DFT results

cubic I6 Rb1 Ta1 (F-43m) by r²SCAN+rVV10 → CBM effective mass 0.94 m₀
monoclinic Br6 Sr1 Zr1 (C2/m) by r²SCAN+rVV10 → CBM effective mass 2.00 m₀
hexagonal K1 O2 Sc1 (P6_3/mmc) by r²SCAN → CBM effective mass 0.91 m₀
NaNdSiS4 (P21/m) by r²SCAN → CBM effective mass 1.10 m₀